Calculated properties

Compound, Symmetry, Case, Functional, Remark, Result
Cu4SnP10, R3m, -, r²SCAN, -, Kurtz–Perry effective second-harmonic generation coefficient dKP 96.9 pm/V; maximum SHG coefficient d for parallel pump and harmonic polarizations 137 pm/V; Miller's delta 0.041 pm/V
LiDyO2, Pnma, -, r²SCAN, -, rms atomic displacement of lithium per Cartesian direction at 0 K 0.083 Å; rms atomic displacement of dysprosium per Cartesian direction at 0 K 0.030 Å; rms atomic displacement of oxygen per Cartesian direction at 0 K 0.055 Å
wolframite indium tantalate, -, mobile holes (h⁺), HSE06+SOC, -, absolute Seebeck coefficient S(T = 300 K) at doping level N = 1e+18 cm⁻³ 689 μV/K; absolute Seebeck coefficient S(T = 300 K) at doping level N = 1e+19 cm⁻³ 491 μV/K; absolute Seebeck coefficient S(T = 300 K) at doping level N = 1e+20 cm⁻³ 301 μV/K; absolute Seebeck coefficient S(T = 300 K) at doping level N = 1e+21 cm⁻³ 155 μV/K
MgPSeS2, C2/m, 300 K, r2SCAN+rVV10, -, a-axis lattice thermal conductivity 8.4 W/m-K; phonon thermal conductivity along b 7.9 W/m-K; κL along c 2.3 W/m-K
ordered ZnSnSb1.5P0.5, C2, 300 K, r2SCAN+rVV10, -, phonon frequency below which 50% of the heat is carried 36 cm⁻¹; phonon frequency below which 90% of the heat is carried 78 cm⁻¹
BaNd2CoO5, Immm, -, r2SCAN+U, has imaginary modes, maximum imaginary frequency in the phonon spectrum (given as negative) -55 cm⁻¹; frequency of the highest phonon mode 744 cm⁻¹; highest LO phonon frequency at Γ 744 cm⁻¹
BaMg2Bi2, P-3m1, -, r2SCAN and r2SCAN+rVV10, -, highest polar LO phonon frequency 246 cm⁻¹
AlAs3O9, Cc, -, r²SCAN, signs depend on the cell's orientation, ionic Pockels coefficient r11 0.49 pm/V; ionic Pockels coefficient r42 0.27 pm/V; ionic Pockels coefficient r23 0.25 pm/V; ionic Pockels coefficient r13 -0.27 pm/V; ionic Pockels coefficient r33 -0.09 pm/V; ionic Pockels coefficient r31 -0.07 pm/V